Computed values

InPd$_{2}$SnBi (#12); MACE-MPA-0 (machine-learned potential); volume per atom: 23.2 Å3/atom